Calculated properties

r²SCAN + SOC gives TaMn2Ga5 (No. 139) a m_orb(Mn) for M ∥ c of 0.025 Bohr magnetons, an orbital contribution to the Ta magnetic moment with spins oriented along the a axis of -0.008 Bohr magnetons and an orbital contribution to the Mn magnetic moment with spins oriented along the a axis of 0.021 Bohr magnetons.
r2SCAN predicts that Rh5IrPd2 (I4/mmm) has an EFG tensor eigenvalue Vzz for Ir of -3.98 ×10²¹ V/m², an EFG asymmetry (Ir) of 0.00, a size of the Ir NMR quadrupolar coupling CQ of 78.6 MHz and a highest pure quadrupole resonance frequency of iridium of 39.3 MHz.